DFT results

We ran PET-MAD-S 1.6 (machine-learned potential) on TaNbCN [P3m1, trigonal] (ε_biax = -2.4% in the (10-10) plane) and found that its elastic strain energy is 12.93 meV/atom and its avg. in-plane stress (+ = tension) is -6.061 GPa.
We ran rigid-ion Morse (force field) on NiO [R-3m, rhombohedral] (shear strain of +1.8% between the [1-100] and [0001] directions) and found that its elastic strain energy is 1.061 meV/atom and its shear component of the stress tensor is 2.045 GPa.
We ran DFT (PBEsol) on HfVO4 [Pmc21, orthorhombic] (+1% strain applied along the [001] axis) (remark: doubtful: it includes the strain energy of another functional's geometry) and found that its elastic strain energy is -0.391 meV/atom.
When ZnSiO3 [Imm2, orthorhombic] (biaxially strained by +2.4% in the (100) plane, cell otherwise fixed) is calculated with MACE-MPA-0 (machine-learned potential), the elastic strain energy is 13.58 meV/atom and the avg. in-plane stress (+ = tension) is 9.145 GPa.
When Ruddlesden–Popper Ba3Zr2O7 (shear strain of +1.5% between the [110] and [001] directions) is calculated with rigid-ion Morse (force field), the elastic strain energy is 0.443 meV/atom and the shear component of the stress tensor is 0.591 GPa.
When GeSi2 [Imm2] (+0.8% biaxial strain in the (001) plane) is calculated with PET-OMAD-S (machine-learned potential), the elastic strain energy is 1.078 meV/atom and the avg. in-plane stress (+ = tension) is 1.023 GPa.
When CrW3C2N2 [Fmm2, orthorhombic] (ε_biax = +2.4% in the (001) plane) is calculated with SevenNet-0 (machine-learned potential), the elastic strain energy is 18.97 meV/atom and the avg. in-plane stress (+ = tension) is 12.03 GPa.
We ran PET-OMAD-S (machine-learned potential) on OsTcO6 [P4/mmm, tetragonal] (+1.5% strain applied along the [001] axis) and found that its elastic strain energy is 4.840 meV/atom and its uniaxial stress σ (positive in tension) is 7.857 GPa.
We ran GFN1-xTB (tight binding) on InN (ε_biax = +3% in the (0001) plane) and found that its elastic strain energy is 12.43 meV/atom and its avg. in-plane stress (+ = tension) is 3.693 GPa.
When rhombohedral BaTiO3 (+2% strain applied along the [0001] axis) is calculated with PET-OMat-S (machine-learned potential), the elastic strain energy is 2.976 meV/atom and the uniaxial stress σ (positive in tension) is 3.418 GPa.
We ran MACE-MPA-0 (machine-learned potential) on In4Sb3Bi [Pmm2, orthorhombic] (shear strain of +4.5% between the [010] and [001] directions) and found that its elastic strain energy is 5.253 meV/atom and its shear component of the stress tensor is 1.011 GPa.
We ran DFT (PBEsol) on ordered Sc0.5Al0.5N [P3m1, trigonal] (+1.5% strain along [0001], no Poisson relaxation) and found that its elastic strain energy is 1.524 meV/atom and its uniaxial stress σ (positive in tension) is 2.657 GPa.
We ran DFT (PBEsol) on Pb3SnSeTe3 [P4/mmm] (+1% uniaxial strain along [110], other dimensions held) and found that its elastic strain energy is 1.118 meV/atom and its uniaxial stress σ (positive in tension) is 1.232 GPa.
When Cu2InAlO4 [C2/m, monoclinic] (+0.5% strain applied along the [100] axis) is calculated with DFT (PBE), the elastic strain energy is 0.260 meV/atom and the uniaxial stress σ (positive in tension) is 1.355 GPa.
When RuNiGeSi [P21/m, monoclinic] (biaxially strained by +4.5% in the (010) plane, cell otherwise fixed) is calculated with PET-OMat-S (machine-learned potential), the elastic strain energy is 63.83 meV/atom and the avg. in-plane stress (+ = tension) is 14.81 GPa.
We ran PBE+D3(BJ) on GeBi2I2 [R-3m] (+2.4% biaxial strain in the (0001) plane, other dimensions held) and found that its elastic strain energy is 8.493 meV/atom and its avg. in-plane stress (+ = tension) is 1.678 GPa.
We ran PBE+D3(BJ) on GaAs (+2% strain applied along the [110] axis) and found that its elastic strain energy is 2.997 meV/atom and its uniaxial stress σ (positive in tension) is 2.085 GPa.
We ran PET-OMAD-S (machine-learned potential) on LaRh2As2 [P4/nmm, tetragonal] (ε_biax = +0.75% in the (001) plane) and found that its elastic strain energy is 1.225 meV/atom and its avg. in-plane stress (+ = tension) is 1.023 GPa.
We ran PET-OMAD-S (machine-learned potential) on Cs4GaNbBr12 [R-3m, rhombohedral] (+1% strain applied along the [1-100] axis) and found that its elastic strain energy is 0.189 meV/atom and its uniaxial stress σ (positive in tension) is 0.169 GPa.
We ran rigid-ion Morse (force field) on GeSi2O6 [C2] (+3.6% biaxial strain in the (010) plane) and found that its elastic strain energy is 9.546 meV/atom and its avg. in-plane stress (+ = tension) is 3.112 GPa.
We ran MACE-MPA-0 (machine-learned potential) on β-Y2Si2O7 (-0.5% strain applied along the [001] axis) and found that its elastic strain energy is 0.117 meV/atom and its uniaxial stress σ (positive in tension) is -0.562 GPa.
When NbO2 [C2/m] (-1.2% biaxial strain in the (100) plane) is calculated with SevenNet-l3i5 (machine-learned potential), the elastic strain energy is 1.977 meV/atom and the avg. in-plane stress (+ = tension) is -1.848 GPa.
When KAgTe [P4/nmm, tetragonal] (+0.5% strain applied along the [100] axis) is calculated with PET-MAD-S 1.6+D3(BJ) (machine-learned potential), the elastic strain energy is 0.086 meV/atom and the uniaxial stress σ (positive in tension) is 0.197 GPa.
When AlN (biaxially strained by +3.6% in the (0001) plane, cell otherwise fixed) is calculated with PBE+D4, the elastic strain energy is 40.01 meV/atom and the avg. in-plane stress (+ = tension) is 16.14 GPa.
We ran DFT-LDA on Rb2NiTe2 [Immm, orthorhombic] (shear strain of +4.5% between the [100] and [010] directions) and found that its elastic strain energy is 3.981 meV/atom and its shear component of the stress tensor is 0.897 GPa.
When Ba2ZrTiO6 [P4/mmm, tetragonal] (ε_biax = -1% in the (001) plane) is calculated with DFT (PBE), the elastic strain energy is 3.027 meV/atom and the avg. in-plane stress (+ = tension) is -3.392 GPa.
We ran DFT (PBE) on MgCd2ZnTe4 [Cm, monoclinic] (ε_biax = +1% in the (001) plane) and found that its elastic strain energy is 0.969 meV/atom and its avg. in-plane stress (+ = tension) is 0.491 GPa.
We ran MS2 on AgCrSeTe [R3m] (-1.5% biaxial strain in the (0001) plane) (remark: doubtful: it includes the strain energy of another functional's geometry) and found that its elastic strain energy is 5.172 meV/atom.
We ran DFT (PBEsol) on CdZn2O3 [P63mc, hexagonal] (+0.8% strain applied along the [0001] axis) and found that its elastic strain energy is 0.287 meV/atom and its uniaxial stress σ (positive in tension) is 1.083 GPa.
We ran non-SCC DFTB (tight binding) on low quartz (SiO2) (ε_biax = +1.2% in the (0001) plane) and found that its elastic strain energy is 0.837 meV/atom and its avg. in-plane stress (+ = tension) is 0.878 GPa.
We ran r2SCAN meta-GGA on Sn4SeTe3 [P4/mmm] (-1.5% biaxial strain in the (001) plane) (remark: doubtful) and found that its elastic strain energy is 6.459 meV/atom.
When Fe3RhN [Pm-3m] (+1.6% biaxial strain in the (111) plane) is calculated with DFT (PBE) (remark: doubtful), the elastic strain energy is 4.344 meV/atom and the avg. in-plane stress (+ = tension) is 3.548 GPa.